Computed values

## Zn2CuNi [Cmmm]
r2SCAN results
width of hyperbolic range: 0.00 eV
mean interband ε2 from 800 to 2500 nm: 22

## Sn4Cu3IrCa2 [P-4m2]
r2SCAN results
width of hyperbolic range: 0.00 eV
mean interband ε2 from 800 to 2500 nm: 36

## Ru2ZrY [P4/mmm]
r2SCAN results
width of hyperbolic range: 0.00 eV
mean interband ε2 from 800 to 2500 nm: 17

## GaNi2Er2 [Immm]
r2SCAN results
width of hyperbolic range: 0.00 eV
mean interband ε2 from 800 to 2500 nm: 34

## Ho3Ir [Pnma]
r2SCAN results
width of hyperbolic range: 0.00 eV
mean interband ε2 from 800 to 2500 nm: 36

## Ba2Cu2In [Cmmm]
r2SCAN results
width of hyperbolic range: 0.00 eV
mean interband ε2 from 800 to 2500 nm: 28

## Zr5HfC4 [C2/m]
r2SCAN results
width of hyperbolic range: 0.00 eV
mean interband ε2 from 800 to 2500 nm: 30

## Mg2Cu3Ga4 [Fmmm]
r2SCAN results
width of hyperbolic range: 0.00 eV
mean interband ε2 from 800 to 2500 nm: 54

## Ti3Ni12Sb [P4/mmm]
r2SCAN results
width of hyperbolic range: 0.00 eV
mean interband ε2 from 800 to 2500 nm: 45

## Zn2Ag5Ca [Immm]
r2SCAN results
width of hyperbolic range: 0.00 eV
mean interband ε2 from 800 to 2500 nm: 45

## Ga4Pd3MgSr2 [P-4m2]
r2SCAN results
width of hyperbolic range: 0.00 eV
mean interband ε2 from 800 to 2500 nm: 35

## Al8Pd3Y3 [Immm]
r2SCAN results
width of hyperbolic range: 0.00 eV
mean interband ε2 from 800 to 2500 nm: 38